Crystal	Symmetry	Case	Functional	Remark	Result
Mn6N	P-31m	+1.6% biaxial strain in the (0001) plane, other dimensions held	HSE06	-	density of states within about 0.2 eV of the Fermi energy 0.624 states/eV per atom; total energy per atom referenced to zero strain 10.75 meV atom⁻¹; average in-plane normal stress (+ tensile, − compressive) 11.02 GPa
ScTlGeBr6	P312	at the lattice parameters of ScTlGeCl6	GGA-PBEsol	without LO-TO splitting	top zone-centre optical mode 269 cm^-1
Cs3VO4	I-42m	-	HSE06	-	calculated lowest direct bandgap 4.650 eV
TlInS	Cmcm	at the lattice parameters of KInS	r²SCAN	-	density of states within about 0.2 eV of the Fermi energy 0.106 states/eV per atom
Mn2CrSn	F-43m	-	HSE06	-	heat of formation 0.18 eV per atom
Ag2CdGeTe3Se	Cm	-	MS0	-	energy relative to the composition-weighted average of Ag2CdGeTe4 and Ag2CdGeSe4 in their I-42m forms 6.268 meV atom⁻¹
Au2SbAsS4	P1	-2% biaxial strain parallel to (010)	r²SCAN	without LO-TO splitting	top zone-centre optical mode 413 cm^-1
Sc6Co2Ni3Pt	I4mm	-	r²SCAN	-	net spin moment 0.15 μ_B/atom
PbSn3Se2S2	Cmmm	-	HSE06	-	calculated bandgap 0.26 eV
Sc2AlN3	C2/m	[010], [100] shear strain component = +2.25%	PET-MAD-S 1.6 (machine-learned potential)	-	lowest Γ-point phonon frequency excluding acoustic modes (imaginary reported as negative) 83.88 cm^-1
ZnSiPSb	Cc	-	GGA-PBEsol	doubtful	low-frequency dielectric constant 15.7
NbVN2	Pmm2	1 + 1 superlattice	GGA-PBEsol	-	bulk modulus K 339 GPa
YLiO2	P6_3/mmc	-	M08-SO	-	calculated lowest direct bandgap 6.948 eV
LiIn2SbTe2	I-4m2	-0.75% biaxial strain parallel to (110)	PET-OMAD-S (machine-learned potential)	-	volume per atom 32.9 Å3/atom
MgZnTe2	P-4m2	m/n superlattice, m = 3, n = 3	DD-RSH-CAM	-	calculated bandgap 3.05 eV
YZr2Cu	P4mm	-	GGA-PBEsol	-	density of states within about 0.2 eV of the Fermi energy 1.012 states/eV per atom; mean Fermi speed 2.522 10⁵ m/s; G_VRH 38.63 GPa; polycrystalline Young's modulus (Hill) 100.0 GPa; C11 136.1 GPa; C12 44.46 GPa
Rb2Li2GeO4	C2/m	at the lattice parameters of Rb2Li2PbO4	DD-RSH-CAM	-	calculated lowest direct bandgap 5.193 eV
MgIn2GeO6	R3	-	B3PW91	-	calculated lowest direct bandgap 4.058 eV
Ga2Te5 (digallium pentatelluride)	I4/m	-1.2% strain applied along the [001] axis	GGA-PBEsol	doubtful	orientationally averaged electronic relative permittivity εr,∞ 17.27; orientationally averaged refractive index in the long-wavelength limit 4.155
Nb5In	P4/mmm	+3.6% biaxial strain parallel to (001)	r²SCAN	without LO-TO splitting	top zone-centre optical mode 223 cm^-1
Pb3Sn3S2Se4	P-3m1	-	PET-OMAD-S (machine-learned potential)	-	heat of formation -0.49 eV per atom
CdSbP	I2_12_12_1	-	r²SCAN	-	heat of formation -0.08 eV per atom
TiNi3In2	P4/mmm	-	GGA-PBEsol	-	lowest Γ-point phonon frequency excluding acoustic modes (imaginary reported as negative) 89.27 cm^-1; basal-plane ρe-ph at 300 K 18.07 micro-ohm cm; ρph(300 K) along c 56.38 micro-ohm cm; dimensionless electron–phonon coupling λel-ph 0.305; electron mean free path (EMFP) at 300 K 8.214 nm
Pd2GeSi	Pmc2_1	-	LDA	-	density of states within about 0.2 eV of the Fermi energy 0.230 states/eV per atom
Sr5Al	R32	at the lattice parameters of Sr5Mg	r²SCAN	-	polarization-averaged intraband plasma energy 2.023 eV; intraband plasma frequency ωp (E ∥ ab) 1.884 eV; Drude plasma energy ħω_p along the c axis 2.276 eV; ρ0λ averaged over transport directions 28.90 10⁻¹⁶ Ω m²; (ρλ)_ab 34.39 10⁻¹⁶ Ω m²; product of resistivity and electron mean free path along the c direction 21.91 10⁻¹⁶ Ω m²
AuPd3	I4/mmm	at the lattice parameters of AuCu3	PBEsol+SOC	-	density of states within about 0.2 eV of the Fermi energy 1.247 states/eV per atom; mean Fermi speed 3.058 10⁵ m/s
Li6S2Se	I4/mmm	+0.75% biaxial strain parallel to (001)	r²SCAN	-	total energy per atom referenced to zero strain 0.516 meV atom⁻¹; average in-plane normal stress (+ tensile, − compressive) 0.674 GPa
Au3Sn	Pmmn	-	GGA-PBEsol	-	bulk modulus K 125 GPa
Hf2S (dihafnium sulfide)	P6_3/mmc	+1.5% biaxial strain parallel to (0001)	HSE06	-	density of states within about 0.2 eV of the Fermi energy 0.292 states/eV per atom; total energy per atom referenced to zero strain 6.861 meV atom⁻¹; average in-plane normal stress (+ tensile, − compressive) 3.739 GPa
Al2B2N2SbAs	Cm	-	MS0	-	volume per atom 13.4 Å3/atom
VTi2SiC4	P3m1	-1.5% strain applied along the [11-20] axis	PET-OMat-S (machine-learned potential)	without LO-TO splitting	top zone-centre optical mode 755 cm^-1
CdHg2TeSSe	P2_1	-	PBE0-1/3	doubtful: it includes the strain energy of another functional's geometry	energy relative to the composition-weighted average of CdHg2S2Se and CdHg2Te2Se in their Cmc21 forms 7.833 meV atom⁻¹